Calculated properties

Within LAK, Al₄As₃N [No. 215] (remark: doubtful: it includes the strain energy of another functional's geometry) is found to have a mixing energy relative to AlAs and AlN in the F4̄3m structure of 278.1 meV/atom.
Al4AsN3 [P-43m] was studied in LAK (remark: doubtful: it includes the strain energy of another functional's geometry), where its mixing energy relative to AlAs and AlN in the F4̄3m structure equals 427.4 meV/atom.